Computed values

GGA-PBEsol run on Ni2PdPt2Ru [P4/mmm], -2% biaxial strain in the (001) plane finished: calculated bandgap = 0.00 eV
GGA-PBEsol run on BaYLiSe3 [P21/m] finished: atomic volume = 26.8 Å^3/atom